Task: estimate the r2SCAN result for Ta2MgLi2O7 (P-1, triclinic).
Answer: cell volume per atom 11.7 Å³ per atom

Q: What does HSE06 give for Li5CdGeBi (R3m, rhombohedral)?
A: The ΔH_f is -0.45 eV per atom.

Q: What does r2SCAN give for PtScC (P42/mmc, tetragonal)?
A: The magnetic moment per atom is 0.00 μB per atom.

Q: What does PBE give for FeTi6Sb2 (Fm-3m, cubic)?
A: The cell volume per atom is 17.8 Å³ per atom.

Task: estimate the r2SCAN+rVV10 result for Cr5O9Cl6 (R3, rhombohedral).
Answer: ΔH_f -1.64 eV per atom

Task: estimate the r2SCAN+D3 result for VMgLiO4 (I-4, tetragonal).
Answer: magnetic moment per atom 0.00 μB per atom

Task: estimate the r2SCAN result for FeCoN (P4mm, tetragonal).
Answer: cell volume per atom 9.8 Å³ per atom

Q: What does r2SCAN give for AuSrN (C2/m, monoclinic)?
A: The maximum local magnetic moment is 0.28 Bohr magnetons, the volume magnetization μ_0M is 0.00 T, the magnitude of the spin polarisation P at the Fermi energy is 0.0 % and the energy gain of the FM state over the most stable alternative spin configuration is -46 meV per magnetic atom.

Q: What does r2SCAN give for Ni13In9 (C2/m)?
A: The magnetic moment per atom is 0.00 μB per atom.

Q: What does r2SCAN give for AlNb3O6 (P6322)?
A: The density is 6.08 g/cm^3, the E_hull (compound itself excluded from the hull) is 44 meV per atom and the crystal binding energy relative to isolated atoms is 6.70 eV per atom.

Q: What does r2SCAN+D4 give for (C4H8O2)(Cl2) (C2/m, monoclinic)?
A: The ΔH_f is -0.32 eV per atom.

Task: estimate the DD-r2SCANH with spin-orbit coupling result for ReSeS (F-43m).
Answer: DD-r2SCANH minimum direct gap minus fundamental gap 0.43 eV